According to PBE0-D3(BJ), gaseous Mo(CO)5(NCMe) (NCMe: acetonitrile) has an electric dipole moment of 8.12 D, an energy of the highest occupied molecular orbital of -6.18 eV, a computed H-L gap of 4.69 eV, a zero point energy of 232.9 kJ mol⁻¹, a standard molar entropy at 298 K of 530 J/(mol K) and a harmonic ν̃ of the most intense IR band of 2063 cm-1.